First-principles data

When Zr₆CoBi₂ (P6̄2m) is calculated with PBEsol, the electrical resistivity at 300 K is 62.7 uOhm cm.
When Rb3V5O14 (P31m) is calculated with r²SCAN+rVV10, the static relative permittivity is 17.2.